First-principles data

Q: What does rev-vdW-DF2//r2SCAN+rVV10 give for atomic O adsorbed on α-quartz SiO2(10-10) with 7.6 vicinal silanols per nm² (surface coverage 0.76 /nm²) (remark: the same calculation in r2SCAN+rVV10 missed its lab check; at best metastable, as a reacted form is lower in r2SCAN+rVV10; a bond of the surface opens)?
A: The adsorption energy (negative if bound) is -1.52 eV and the adsorption energy (against half a free O2 molecule) is 1.56 eV.